Computed values

formula, symmetry, case, theory, remark, result
MoFeIr6, "P4/mmm, tetragonal", "Mo-site Nb (NbMo), 1 in 4", DFT-PBEsol, not the ground state, density of states within about 0.4 eV of the Fermi level 0.843 states/eV per atom; spin polarisation near the Fermi level 3.11 %; net spin moment of the cell 13.26 μB; largest spin moment on one atom 2.808 μB
La2Pd2In, "P4/mbm, tetragonal", "Pd-site Ag (AgPd), 1 in 12", r2SCAN+SOC, -, density of states within about 0.4 eV of the Fermi level 0.634 states/eV per atom
Ba4Mg3Ag, P4/mmm, "Au substituting for Mg (14-fold site), 1 in 12", DFT-PBEsol, -, density of states within about 0.4 eV of the Fermi level 0.938 states/eV per atom
Hf6NiPd5Ga6, "P3, trigonal", far pair, r2SCAN+rVV10, -, density of states within about 0.4 eV of the Fermi level 0.365 states/eV per atom; interaction energy of the pair (negative for attraction) 0.016 eV
ordered Sn0.125Ge0.75Si0.125, "R3, rhombohedral", -, MS-B86bl, -, density of states within about 0.4 eV of the Fermi level 0.157 states/eV per atom
Si6GeSn5, "Cm, monoclinic", "neutral Si vacancy (VSi) (site 4 of 6), 36-atom cell", r2SCAN+rVV10, -, density of states within about 0.4 eV of the Fermi level 0.177 states/eV per atom
La3Rh2In3, "P31m, trigonal", "In-site Hg (HgIn), 1 in 9", DFT-r2SCAN, -, density of states within about 0.4 eV of the Fermi level 0.691 states/eV per atom
Ba3CaIr2O9, P-3m1, "N substituting for O (next to 2 Ir), 11.1% N", MS-PBEl, -, density of states within about 0.4 eV of the Fermi level 0.238 states/eV per atom; spin polarisation near the Fermi level -19.76 %; net spin moment of the cell 0.964 μB; largest spin moment on one atom 0.258 μB